DFT results

According to DFT-PBEsol, CuAuSn (#166) has a resistivity times mean free path, ρλ (along c) of 13.42 10⁻¹⁶ Ω m².

At the DFT-PBEsol level, CaZrPt2 (#123) shows a resistivity times mean free path, ρλ (along c) of 12.56 10⁻¹⁶ Ω m², a Poisson's ratio (Hill average) of 0.330, a longitudinal speed of sound in a polycrystal of 3.772 km/s, a transverse speed of sound in a polycrystal of 1.899 km/s and an elastic Debye temperature of 234.1 K.